First-principles data

optB88-vdW//rev-vdW-DF2 run on elementary step SiF3I* → SiF3* + I* on the Ru/Si-terminated (110) surface of RuSi in the CsCl structure type (remark: not checked against measurements) finished: energy change of the surface reaction, each species adsorbed on its own = -1.44 eV
ωB97M-V//r²SCAN+rVV10 run on α-quartz SiO2(0001) (9.7 geminal silanols per nm²) with adsorbed SiH3(NiPr2), intact molecule, surface coverage 0.70 nm^-2 (remark: the same calculation in r2SCAN+rVV10 missed its lab check) finished: adsorbate binding energy E_b (more negative = stronger binding) = -0.66 eV
rev-vdW-DF2//r²SCAN+rVV10 run on clean W(110) surface, reaction HfCl4 → HfCl4* (between the inhibitors) at a full inhibitor layer of (dimethylamino)trimethylsilane (bound by SiMe3(NMe2) → SiC5H14N* + ½ H2; 2.0 per nm²), in-plane cell area 1.48 nm² (remark: not checked against measurements; the inhibitors move aside, over an unknown barrier) finished: E(adsorbed products) − E(separated reactants) = -1.43 eV
DFT-HSE06 run on zinc-blende CdS (space group F-43m), interstitial P finished: shortest P–S separation, defect charge +3 = 2.10 angstrom, shortest P–S separation, defect charge +2 = 2.06 angstrom, shortest P–S separation, defect charge +1 = 2.18 angstrom, shortest P–S separation, defect charge 0 = 2.06 angstrom
DD-r²SCAN run on baddeleyite (ZrO2), indium on the zirconium site (InZr), most favourable atomic arrangement for each defect charge (remark: not checked against measurements) finished: trace of the relaxation volume tensor for q = -1, E_F at the VBM = 3.4 Å³, relaxation volume at charge -1, Fermi level at the bottom of the conduction band = 3.1 Å³, dΔE_f/dε for (001) in-plane biaxial strain (positive in tension), q = -1, ε_F = 0 at the VBM = -62 meV/%, linear coefficient of E_f(ε) for uniaxial stress in the [100] direction, ε > 0 in tension, charge state -1, ε_F at the VBM = -52 meV/%
ωB97M-V without VV10//ωB97X-D3(BJ) run on gaseous SnMe2Br2, name: dibromodimethyltin finished: dipole moment = 3.46 D
r²SCAN + Boltzmann transport with a constant mean free path run on SrPtSi (space group P213), geometry optimized at the r²SCAN level (remark: this method missed its lab check) finished: ordinary Hall coefficient R_0 in the weak-field limit at 295 K (negative for electron-like carriers) = 11.2 ×10⁻¹⁰ m³/C
rev-vdW-DF2 run on CH3CCH adsorbed on Si-terminated MnP-type RhSi(011) (axes b < a < c) (remark: this method missed its lab check) finished: adsorption energy ΔE_ads (exothermic negative) = -2.09 eV, E_form using CH4 gas and H2 gas as references = 2.75 eV
HSE06 on r²SCAN geometries run on non-crystalline In–Ga–Zn oxide with [In]:[Ga]:[Zn] = 10:1:1, O atom (neighbours Ga at 1.89 Å (which has 4 O), Zn at 2.17 Å (4 O), In at 2.18 Å (5 O), In at 2.32 Å (5 O); 2.42 Å from the defect) at an O vacancy (charge +2; the missing O was bonded to 2 In, 1 Ga and 1 Zn; nearest metals Zn at 1.9 Å, In at 2.3 Å, In at 2.5 Å, Ga at 2.5 Å and Ga at 3.6 Å) (remark: such values missed their lab check; a learned potential made the glass) finished: C_Q(¹⁷O) = -3.25 MHz, asymmetry η_Q of the quadrupole coupling tensor = 0.21
DFT-r2SCAN run on non-crystalline In–Ga–Zn oxide with [In]:[Ga]:[Zn] = 1:3:2, Ga atom (neighbours O at 1.80, 1.84, 1.85 and 1.88 Å; nearest metal In at 3.01 Å), defect-free quenched configuration #5 (remark: not checked against measurements; a learned potential made the glass) finished: Ga 1s BE shift (initial state only) vs. mean Ga BE of the defect-free film = 0.10 eV
B2GP-PLYP-D3(BJ)//ωB97X-D3(BJ) run on gaseous Ge2⁺, quartet, cation of: digermanium (remark: the doublet is spin-contaminated, so the true gap may differ much) finished: E_el(doublet) − E_el(quartet) = 0.32 eV
PBE0-D3(BJ)/SMD//B3LYP-D4 run on cleavage of the Si–O bond in Si(CH3)2(OH)-OH, a molecular model of low-k organosilicate glass, by aqueous HF, 1 M etchant, 3 more waters treated explicitly, associative channel (remark: this method missed its lab check) finished: free energy of the pre-reaction complex with respect to the isolated reactants at 25 °C = 15.5 kJ/mol, relative Gibbs free energy of TS1 (Si-F bond forming and 3 H transfers, 25 °C, separated reactants set to zero) = 86.7 kJ/mol, free energy ΔG of the reaction intermediate referenced to infinitely separated reactants (adduct, 25 °C) = 85.6 kJ/mol, ΔG of the product complex vs. separated reactants (25 °C) = -5.4 kJ/mol
r²SCAN + transition-state theory with r²SCAN vibrations run on surface monovacancy on fcc Cu(100), ideal, unreconstructed surface (remark: this method missed its lab check on pure metals' adatoms) finished: log10 of the defect diffusivity in cm²/s at 300 °C = -6.1, log10 of the surface mass-transport diffusion coefficient δD in cm³/s at 100 °C = -24.1, log10 of the surface mass-transport diffusion coefficient δD in cm³/s at 300 °C = -19.0, log10 of the surface mass-transport diffusion coefficient δD in cm³/s at 400 °C = -17.6
DFT-r2SCAN run on NbC (space group Fm-3m), interstitial Ru (remark: not checked against measurements) finished: heat of solution of Ru from bulk ruthenium = 7.62 eV
r²SCAN with HSE06 band edges run on Si2ON2 (space group Cmc21), Re on Si's site, with the pure elements as reservoirs (remark: not checked against measurements) finished: formation energy (E_F = E_g/2) = 6.71 eV, q minimizing the formation energy E_f(q) at E_F = E_g/2 above the VBM = 0.00 e
ωB97M-V/SMD//B3LYP-D4 with no outer waters run on aqueous [Sn(OH)(H2O)3]⁺, distorted seesaw, singlet finished: energy of the highest occupied molecular orbital = -9.780 eV, LUMO level (possibly a diffuse orbital) = 0.577 eV, continuum solvation energy = -355.9 kJ/mol, dipole moment (origin at the center of mass) = 11.81 D
rev-vdW-DF2//r²SCAN+rVV10 run on clean Mo(110) surface, Mo(CO)6 adsorbed on a full inhibitor layer of butanal (bound by butanal → C4H7O* + ½ H2; 5.9 per nm²), less one molecule per cell,, in-plane cell area 1.54 nm² (remark: not checked against measurements) finished: adsorption energy for molecular (undissociated) adsorption, negative if favorable = -0.32 eV
DD-PBE0 run on Cl_O in amorphous In-Ga-Zn-O (In:Ga:Zn = 1:3:6), O site, d(Ga–O) = 1.82, 1.83 Å and d(Zn–O) = 1.98 Å in the defect-free cell (remark: a learned potential made the glass; not checked against measurements; one site in one model; the ion has left its site, so it's more like an interstitial near a neutral vacancy) finished: (-/+) CTL below the CBM = 0.52 eV
ωB97X-D3(BJ) run on gas-phase reaction Ru(EtCp)2 + Si(NH2)4 → Ru(NHSi(NH2)3)(EtCp) + EtCpH, second reactant: a molecular model of an amino group; surface modeled: silicon nitride; EtCpH: 1-ethylcyclopentadiene (remark: the new group bends back onto the metal, which a surface may not allow) finished: entropy of reaction at 298 K and 1 bar = 39.5 J/(mol K), ZPE contribution to the enthalpy of reaction = -3.1 kJ/mol
CCSD(T)//ωB97X-D3(BJ) run on F⁻ formation from gaseous BF2Br by electron-induced ion-pair dissociation, leaving BFBr⁺ (remark: not checked against measurements) finished: thermodynamic threshold energy at 0 K = 11.52 eV
HSE06 (partly with r²SCAN force constants) + T-matrix and Boltzmann transport run on Ge, interstitial silicon (Si_{i}), neutral, defect concentration 1 × 10²⁰ cm⁻³ (remark: the same calculation in r2SCAN missed its lab check; from a small supercell, whose images affect the defect strongly) finished: average rate of phonon scattering by defects at 0.5 THz from bond-stiffness changes alone = 0.062 ns⁻¹, average rate of phonon scattering by defects at 1 THz from bond-stiffness changes alone = 1.2 ns⁻¹, average rate of phonon scattering by defects at 1.5 THz from bond-stiffness changes alone = 15 ns⁻¹, average rate of phonon scattering by defects at 2 THz from bond-stiffness changes alone = 97 ns⁻¹, average rate of phonon scattering by defects at 3 THz from bond-stiffness changes alone = 82 ns⁻¹, average rate of phonon scattering by defects at 4 THz from bond-stiffness changes alone = 49 ns⁻¹
CCSD(T)//ωB97X-D3(BJ) run on gaseous Fe(O2CH), name: (formato)iron (remark: not checked against measurements; a ground state's spin is unsure) finished: IE_v = 7.72 eV, adiabatic IE = 7.42 eV, E(neutral) − E(anion) with both at the neutral equilibrium geometry = 0.92 eV, EA (adiabatic) = 1.00 eV
PBEsol ΔSCF on r²SCAN+rVV10 geometries run on (0001) face of beta-Si3N4 bearing 6.0 NH2 and 6.0 NH species per square nanometre, C atom (in C2H7GaN; bonded to 2 H, C and Ga) of the adsorbed product of the step N-GaEt2* + NH3 → N-GaEt(NH2)* + C2H6 (earlier: GaEt3 binds at N-H and loses Et as C2H6), coverage = 0.67/nm2 (remark: not checked against measurements; the product may have lower forms) finished: core-level C 1s binding-energy shift (relative to C bonded to 2 H, C and Ga in gaseous GaEt3) = -1.54 eV
DFT-r2SCAN run on BaZn5 (space group Cmcm), with a the longest axis and c the shortest finished: cell parameter a = 10.781 angstrom, length of lattice vector b = 8.297 angstrom, unit cell dimension c = 5.269 angstrom